{"compound": "TiPdCl₆(110) surface", "space_group": "Fdd2", "method": "DFT (r2SCAN)", "remark": "on (110), nearest to Pd", "r²SCAN barrier height E_b for dissociative chemisorption of gaseous H₂ [eV]": 0.51}
{"compound": "Cu₂Mg₃(101) surface", "space_group": "P4₂/mnm", "method": "DFT (r2SCAN)", "remark": "on (101), next to Cu", "r²SCAN barrier height E_b for dissociative chemisorption of gaseous H₂ [eV]": 0.33, "E_TS for H₂ dissociation in r2SCAN [eV]": 0.33, "r2SCAN dissociative adsorption energy of H₂ (adjacent fragments) [eV]": -0.71}